DFT results

Within r²SCAN, the (10-14) surface plane of Ti2P3 in R-3m is found to have a work function φ of 4.53 eV.

The (150) surface plane of Sc2PtGe6 in Cmmm was studied in r²SCAN, where its work function φ equals 4.13 eV.

Within r²SCAN, the (010) surface plane of AcPt2As2 in Pnma is found to have a work function φ of 3.84 eV.

The (11-20) surface plane of beta-nickel(II) sulfide was studied in r²SCAN, where its work function φ equals 5.60 eV.

The (211) surface plane of L12 Pt3Sn in Pm-3m was studied in r²SCAN, where its work function φ equals 4.99 eV.

The (001) surface plane of HfNbSi in I4/mmm was studied in r²SCAN, where its work function φ equals 3.20 eV.

Within r²SCAN, the (210) surface plane of HfZr2P in P42/n is found to have a work function φ of 3.48 eV.

The (012) surface plane of NiPd3Si4 in P21/m (NM calculation) was studied in r²SCAN, where its work function φ equals 4.80 eV.